DFT results

amorphous InGaZnO4 generated with a cooling rate of 270 K/ps, In atom (with a share of the trapped electrons; neighbours O at 2.04, 2.14, 2.32 and 2.46 Å; nearest metal In at 2.84 Å; 3.39 Å from the defect) at interstitial H (charge -1; as a hydroxyl; nearest metals Ga at 2.3 Å, Ga at 2.3 Å, Zn at 2.4 Å, Zn at 2.5 Å and In at 3.2 Å)
functional: HSE06 ΔSCF on r2SCAN geometries
remark: not checked against measurements; a learned potential made the glass; metals trap two of the electrons, and in HSE06 such forms are almost never as stable as charge +1; includes a lasting rearrangement of the glass; without the cell's charged background, about 0.2 eV higher per unit of positive charge
core-level In 3d binding-energy shift (relative to its element's mean in the defect-free film): -0.43 eV